First-principles data

| formula | system | method | remark | initial-state O 1s binding energy relative to the average for oxygen in the defect-free film [eV] | ΔE_B(O 1s, initial state) with respect to the same site in the defect-free cell [eV] |
|---|---|---|---|---|---|
| amorphous InGaZnO4 (cooled at 3 K/ps) | O atom (bonded to 2 In and 1 Ga; 3.72 Å from the defect) at an O vacancy (charge +2; the missing O was bonded to 1 In, 1 Ga and 2 Zn; nearest metals Zn at 2.1 Å, In at 2.2 Å, Zn at 2.3 Å, Ga at 2.6 Å and Ga at 3.6 Å) | r²SCAN | not checked against measurements; a learned potential made the glass; includes a lasting rearrangement of the glass; without the cell's charged background, about 0.2 eV higher per unit of positive charge; with the core hole its sign may differ | -0.34 | -0.25 |